Calculated properties

Within ωB97M-V/SMD//B3LYP-D4 with no outer waters, the aqueous conversion of [Ga(C6H6NO6)(H2O)2] (octahedral, singlet, ligand bound by 1 amine N and 3 carboxyl O) to [Ga(C6H6NO6)(H2O)] (trigonal bipyramidal, singlet, ligand bound by 1 amine N and 3 carboxyl O) (balanced by liquid water; ligand, in any protonation state: nitrilotriacetate) (remark: not checked against measurements) is found to have a Gibbs energy change under standard-state conditions at 25 °C of 12.5 kJ mol⁻¹. Within PBE0-D3(BJ)/SMD//B3LYP-D4 with no outer waters, the aqueous conversion of [Hf(C2H4NO2)(C2H5NO2)(OH)(H2O)3]²⁺ (pentagonal bipyramidal, singlet, ligand bound by 1 amine N and 2 carboxyl O, protonated at amine N) to [Hf(C2H4NO2)(C2H5NO2)(OH)(H2O)4]²⁺ (dodecahedral, singlet, ligand bound by 1 amine N and 2 carboxyl O, protonated at amine N) (balanced by liquid water; ligand, in any protonation state: glycinate) (remark: not checked against measurements) is found to have a Gibbs energy change under standard-state conditions at 25 °C of 16.6 kJ mol⁻¹. Within r²SCAN-D4/SMD//B3LYP-D4 with no outer waters, the aqueous conversion of [As(C2H4NO2)(OH)3]⁻ (seesaw, singlet, ligand bound by 1 amine N) to [AsO(C2H4NO2)(OH)]⁻ (trigonal pyramidal, singlet, ligand bound by 1 amine N) (balanced by liquid water; ligand, in any protonation state: glycinate) (remark: not checked against measurements) is found to have a Gibbs energy change under standard-state conditions at 25 °C of 8.6 kJ mol⁻¹. the aqueous conversion of [Fe(C10H13N2O8)(H2O)] (distorted octahedral, sextet, ligand bound by 2 amine N and 3 carboxyl O, protonated at carboxyl O) to [Fe(C10H13N2O8)(H2O)] (pentagonal bipyramidal, sextet, ligand bound by 2 amine N and 4 carboxyl O, protonated at carboxyl O) (ligand, in any protonation state: ethylenediaminetetraacetate) was studied in PBE0-D3(BJ)/SMD//B3LYP-D4 with no outer waters (remark: not checked against measurements), where its Gibbs energy change under standard-state conditions at 25 °C equals -3.8 kJ mol⁻¹. the aqueous conversion of [Au(C10H13N2O8)(OH)]³⁻ (linear, singlet, ligand bound by 1 carboxyl O, protonated at amine N) to [Au(C10H12N2O8)]³⁻ (linear, singlet, ligand bound by 2 carboxyl O) (balanced by liquid water; ligand, in any protonation state: ethylenediaminetetraacetate) was studied in LC-ωPBE-D3(BJ)/SMD//B3LYP-D4 with no outer waters (remark: not checked against measurements), where its Gibbs energy change under standard-state conditions at 25 °C equals 1.2 kJ mol⁻¹. Within ωB97M-V/SMD//B3LYP-D4 with no outer waters, the aqueous conversion of [Ba(C3H3O4)(H2O)8]⁺ (capped square antiprismatic, singlet, ligand bound by 1 carboxyl O, protonated at carboxyl O) to [Ba(C3H3O4)(H2O)6]⁺ (dodecahedral, singlet, ligand bound by 2 carboxyl O, protonated at carboxyl O) (balanced by liquid water; ligand, in any protonation state: malonate) (remark: not checked against measurements) is found to have a Gibbs energy change under standard-state conditions at 25 °C of -17.9 kJ mol⁻¹. Within r²SCAN-D4/SMD//B3LYP-D4 with no outer waters, the aqueous conversion of [TaO(C2H4NO2)2(OH)2]⁻ (pentagonal bipyramidal, singlet, ligand bound by 2 amine N and 2 carboxyl O) to [TaO(C2H4NO2)(C2H5NO2)(OH)3]⁻ (octahedral, singlet, ligand bound by 1 amine N and 1 carboxyl O, protonated at amine N) (balanced by liquid water; ligand, in any protonation state: glycinate) (remark: not checked against measurements) is found to have a Gibbs energy change under standard-state conditions at 25 °C of 11.4 kJ mol⁻¹. the aqueous conversion of [Pb(CH2N5)2(H2O)3] (roughly square pyramidal, singlet, ligand bound by 2 ring N) to [Pb(CH2N5)2(H2O)2] (seesaw, singlet, ligand bound by 2 ring N) (balanced by liquid water; ligand, in any protonation state: 5-aminotetrazolate) was studied in ωB97M-V/SMD//B3LYP-D4 with no outer waters (remark: not checked against measurements), where its Gibbs energy change under standard-state conditions at 25 °C equals -9.1 kJ mol⁻¹. Within r²SCAN-D4/SMD//B3LYP-D4 with no outer waters, the aqueous conversion of [InI2(H2O)4]⁺ (distorted octahedral, singlet) to [InI2(H2O)5]⁺ (pentagonal bipyramidal, singlet) (balanced with H2O(l)) (remark: not checked against measurements) is found to have a Gibbs energy change under standard-state conditions at 25 °C of 24.5 kJ mol⁻¹. Within r²SCAN-D4/SMD//B3LYP-D4 with no outer waters, the aqueous conversion of [ReO3(C6H5O2)(H2O)] (distorted octahedral, singlet, ligand bound by 1 phenolic O and 1 phenolic OH, protonated at coordinated phenolic O) to [ReO2(C6H4O2)(OH)(H2O)] (octahedral, singlet, ligand bound by 2 phenolic O) (balanced by liquid water; ligand, in any protonation state: catecholate) (remark: not checked against measurements) is found to have a Gibbs energy change under standard-state conditions at 25 °C of -4.5 kJ mol⁻¹. the aqueous conversion of [Hf(C5H7NO4)(OH)2(H2O)2] (distorted pentagonal bipyramidal, singlet, ligand bound by 1 amine N and 2 carboxyl O) to [Hf(C5H7NO4)(OH)2(H2O)] (octahedral, singlet, ligand bound by 1 amine N and 2 carboxyl O) (balanced by liquid water; ligand, in any protonation state: L-glutamate) was studied in r²SCAN-D4/SMD//B3LYP-D4 with no outer waters (remark: not checked against measurements), where its Gibbs energy change under standard-state conditions at 25 °C equals 0.4 kJ mol⁻¹. Within ωB97M-V/SMD//B3LYP-D4 with no outer waters, the aqueous conversion of [WO2(C2H4NO2)(OH)2]⁻ (distorted octahedral, singlet, ligand bound by 1 O on N and 1 carbonyl O, protonated at amide N) to [WO2(C2H3NO2)(OH)]⁻ (trigonal bipyramidal, singlet, ligand bound by 1 O on N and 1 carbonyl O) (balanced by liquid water; ligand, in any protonation state: acetohydroxamate) (remark: not checked against measurements) is found to have a Gibbs energy change under standard-state conditions at 25 °C of 8.5 kJ mol⁻¹. the aqueous conversion of [Cr(C2H7O7P2)(H2O)5]²⁺ (octahedral, quartet, ligand bound by 1 phosphoryl O, protonated at alcohol O and phosphoryl O ×3) to [Cr(C2H7O7P2)(H2O)4]²⁺ (octahedral, quartet, ligand bound by 2 phosphoryl O, protonated at alcohol O and phosphoryl O ×3) (balanced by liquid water; ligand, in any protonation state: 1-hydroxyethane-1,1-diphosphonate) was studied in PBE0-D3(BJ)/SMD//B3LYP-D4 with no outer waters (remark: not checked against measurements), where its Gibbs energy change under standard-state conditions at 25 °C equals -6.9 kJ mol⁻¹. Within PBE0-D3(BJ)/SMD//B3LYP-D4 with no outer waters, the aqueous conversion of [Y(C4H3O6)(H2O)6] (capped square antiprismatic, singlet, ligand bound by 1 alcohol O and 2 carboxyl O, protonated at alcohol O) to [Y(C4H3O6)(H2O)5] (dodecahedral, singlet, ligand bound by 1 alcohol O and 2 carboxyl O, protonated at alcohol O) (balanced by liquid water; ligand, in any protonation state: L-tartrate) (remark: not checked against measurements) is found to have a Gibbs energy change under standard-state conditions at 25 °C of -14.7 kJ mol⁻¹. Within LC-ωPBE-D3(BJ)/SMD//B3LYP-D4 with no outer waters, the aqueous conversion of [Sr(HSO4)(H2O)7]⁺ (square antiprismatic, singlet, ligand bound by 1 sulfuryl O, protonated at sulfuryl O) to [Sr(HSO4)(H2O)6]⁺ (dodecahedral, singlet, ligand bound by 2 sulfuryl O, protonated at sulfuryl O) (balanced by liquid water; ligand, in any protonation state: sulfate) (remark: not checked against measurements) is found to have a Gibbs energy change under standard-state conditions at 25 °C of 0.4 kJ mol⁻¹. the aqueous conversion of [Bi(C6H4O2)2(H2O)]⁻ (square pyramidal, singlet, ligand bound by 4 phenolic O) to [Bi(C6H4O2)2]⁻ (seesaw, singlet, ligand bound by 4 phenolic O) (balanced by liquid water; ligand, in any protonation state: catecholate) was studied in ωB97M-V/SMD//B3LYP-D4 with 12 explicit outer waters and a learned potential's vibrations (remark: not checked against measurements; unsure by about 10 kJ/mol), where its Gibbs energy change under standard-state conditions at 25 °C equals 6.0 kJ mol⁻¹. the aqueous conversion of [Sn(CH2N5)(OH)(H2O)2] (distorted seesaw, singlet, ligand bound by 1 ring N) to [Sn(CH3N5)(OH)2] (trigonal pyramidal, singlet, ligand bound by 1 ring N, protonated at ring N) (balanced by liquid water; ligand, in any protonation state: 5-aminotetrazolate) was studied in ωB97M-V/SMD//B3LYP-D4 with no outer waters (remark: not checked against measurements), where its Gibbs energy change under standard-state conditions at 25 °C equals -7.9 kJ mol⁻¹. the aqueous conversion of [WO(C2O4)(OH)(H2O)2] (distorted octahedral, doublet, ligand bound by 2 carboxyl O) to [WO(C2O4)(OH)(H2O)] (trigonal bipyramidal, doublet, ligand bound by 2 carboxyl O) (balanced by liquid water; ligand, in any protonation state: oxalate) was studied in r²SCAN-D4/SMD//B3LYP-D4 with no outer waters (remark: not checked against measurements), where its Gibbs energy change under standard-state conditions at 25 °C equals 15.9 kJ mol⁻¹. Within PBE0-D3(BJ)/SMD//B3LYP-D4 with no outer waters, the aqueous conversion of [NbO(H2PO4)2(OH)(H2O)2] (distorted octahedral, singlet, ligand bound by 2 phosphoryl O, protonated at phosphoryl O ×4) to [NbO(H2PO4)(H3PO4)(OH)2(H2O)] (octahedral, singlet, ligand bound by 2 phosphoryl O, protonated at phosphoryl O ×5) (balanced by liquid water; ligand, in any protonation state: phosphate) (remark: not checked against measurements) is found to have a Gibbs energy change under standard-state conditions at 25 °C of 3.8 kJ mol⁻¹. the aqueous conversion of [RuO2(C3H3O4)(OH)(H2O)] (trigonal bipyramidal, triplet, ligand bound by 1 carboxyl O, protonated at carboxyl O) to [RuO2(C3H3O4)(OH)(H2O)] (trigonal bipyramidal, singlet, ligand bound by 1 carboxyl O, protonated at carboxyl O) (ligand, in any protonation state: malonate) was studied in ωB97M-V/SMD//B3LYP-D4 with 12 explicit outer waters and a learned potential's vibrations (remark: not checked against measurements; unsure by about 10 kJ/mol), where its Gibbs energy change under standard-state conditions at 25 °C equals 4.0 kJ mol⁻¹. Within ωB97M-V/SMD//B3LYP-D4 with no outer waters, the aqueous conversion of [Sn(C6H4O2)(OH)]⁻ (distorted trigonal pyramidal, singlet, ligand bound by 2 phenolic O) to [Sn(C6H5O2)(OH)2]⁻ (trigonal pyramidal, singlet, ligand bound by 1 phenolic O, protonated at phenolic O) (balanced by liquid water; ligand, in any protonation state: catecholate) (remark: not checked against measurements) is found to have a Gibbs energy change under standard-state conditions at 25 °C of 29.1 kJ mol⁻¹. the aqueous conversion of [Ce(C9H6NO)(H2O)6]²⁺ (square antiprismatic, doublet, ligand bound by 1 phenolic O and 1 ring N) to [Ce(C9H6NO)(H2O)7]²⁺ (square antiprismatic, doublet, ligand bound by 1 phenolic O) (balanced by liquid water; ligand, in any protonation state: 8-hydroxyquinolinate) was studied in ωB97M-V/SMD//B3LYP-D4 with 12 explicit outer waters and a learned potential's vibrations (remark: not checked against measurements; unsure by about 10 kJ/mol), where its Gibbs energy change under standard-state conditions at 25 °C equals 32.0 kJ mol⁻¹. the aqueous conversion of [Sn(NH3)(OH)(H2O)2]⁺ (distorted seesaw, singlet) to [Sn(NH3)(OH)(H2O)]⁺ (trigonal pyramidal, singlet) (balanced with H2O(l)) was studied in r²SCAN-D4/SMD//B3LYP-D4 with no outer waters (remark: not checked against measurements), where its Gibbs energy change under standard-state conditions at 25 °C equals 7.6 kJ mol⁻¹. Within PBE0-D3(BJ)/SMD//B3LYP-D4 with no outer waters, the aqueous conversion of [Ti(C10H14N2O8)(H2O)2]²⁺ (dodecahedral, singlet, ligand bound by 2 amine N and 4 carboxyl O, protonated at carboxyl O ×2) to [Ti(C10H14N2O8)(H2O)]²⁺ (pentagonal bipyramidal, singlet, ligand bound by 2 amine N and 4 carboxyl O, protonated at carboxyl O ×2) (balanced by liquid water; ligand, in any protonation state: ethylenediaminetetraacetate) (remark: not checked against measurements) is found to have a Gibbs energy change under standard-state conditions at 25 °C of -13.5 kJ mol⁻¹. Within ωB97M-V/SMD//B3LYP-D4 with no outer waters, the aqueous conversion of [Co(H3SiO4)(OH)(H2O)4]⁺ (octahedral, singlet, ligand bound by 1 O, protonated at O ×3) to [Co(H3SiO4)(OH)(H2O)3]⁺ (trigonal bipyramidal, quintet, ligand bound by 1 O, protonated at O ×3) (balanced by liquid water; ligand, in any protonation state: silicate) (remark: not checked against measurements) is found to have a Gibbs energy change under standard-state conditions at 25 °C of 12.1 kJ mol⁻¹. the aqueous conversion of [Ta(C2O4)3(H2O)2]⁻ (dodecahedral, singlet, ligand bound by 6 carboxyl O) to [Ta(C2HO4)(C2O4)2(OH)(H2O)]⁻ (pentagonal bipyramidal, singlet, ligand bound by 5 carboxyl O, protonated at carboxyl O) (balanced by liquid water; ligand, in any protonation state: oxalate) was studied in ωB97M-V/SMD//B3LYP-D4 with no outer waters (remark: not checked against measurements), where its Gibbs energy change under standard-state conditions at 25 °C equals 8.1 kJ mol⁻¹. the aqueous conversion of [WO2(C6H4NO2)(OH)2]⁻ (distorted octahedral, singlet, ligand bound by 1 carboxyl O and 1 ring N) to [WO3(C6H4NO2)(H2O)]⁻ (octahedral, singlet, ligand bound by 1 carboxyl O and 1 ring N) (balanced by liquid water; ligand, in any protonation state: picolinate) was studied in LC-ωPBE-D3(BJ)/SMD//B3LYP-D4 with no outer waters (remark: not checked against measurements), where its Gibbs energy change under standard-state conditions at 25 °C equals 16.3 kJ mol⁻¹. the aqueous conversion of [Ce(NO3)(OH)(H2O)6]²⁺ (distorted capped square antiprismatic, singlet, ligand bound by 2 O) to [Ce(NO3)(OH)(H2O)5]²⁺ (square antiprismatic, singlet, ligand bound by 2 O) (balanced by liquid water; ligand, in any protonation state: nitrate) was studied in r²SCAN-D4/SMD//B3LYP-D4 with no outer waters (remark: not checked against measurements), where its Gibbs energy change under standard-state conditions at 25 °C equals 13.0 kJ mol⁻¹. Within PBE0-D3(BJ)/SMD//B3LYP-D4 with no outer waters, the aqueous conversion of [Co(C3H4N2)3(H2O)3]²⁺ (octahedral, quartet, ligand bound by 3 ring N, protonated at ring N ×3) to [Co(C3H4N2)3(H2O)3]²⁺ (octahedral, doublet, ligand bound by 3 ring N, protonated at ring N ×3) (ligand, in any protonation state: imidazole) (remark: not checked against measurements) is found to have a Gibbs energy change under standard-state conditions at 25 °C of 44.2 kJ mol⁻¹. the aqueous conversion of [SnCl2(H2O)] (trigonal pyramidal, singlet) to [SnCl2(H2O)2] (seesaw, singlet) (balanced by liquid water) was studied in ωB97M-V/SMD//B3LYP-D4 with no outer waters (remark: not checked against measurements), where its Gibbs energy change under standard-state conditions at 25 °C equals 2.6 kJ mol⁻¹. Within LC-ωPBE-D3(BJ)/SMD//B3LYP-D4 with no outer waters, the aqueous conversion of [Ba(C2H7O7P2)(H2O)6]⁺ (dodecahedral, singlet, ligand bound by 2 phosphoryl O, protonated at alcohol O and phosphoryl O ×3) to [Ba(C2H7O7P2)(H2O)5]⁺ (dodecahedral, singlet, ligand bound by 1 alcohol OH and 2 phosphoryl O, protonated at coordinated alcohol O and phosphoryl O ×3) (balanced by liquid water; ligand, in any protonation state: 1-hydroxyethane-1,1-diphosphonate) (remark: not checked against measurements) is found to have a Gibbs energy change under standard-state conditions at 25 °C of -1.0 kJ mol⁻¹. Within ωB97M-V/SMD//B3LYP-D4 with no outer waters, the aqueous conversion of [Hf(C4H3O6)(H2O)5]⁺ (dodecahedral, singlet, ligand bound by 1 alcohol O and 2 carboxyl O, protonated at alcohol O) to [Hf(C4H3O6)(H2O)4]⁺ (capped octahedral, singlet, ligand bound by 1 alcohol O and 2 carboxyl O, protonated at alcohol O) (balanced by liquid water; ligand, in any protonation state: L-tartrate) (remark: not checked against measurements) is found to have a Gibbs energy change under standard-state conditions at 25 °C of 3.7 kJ mol⁻¹.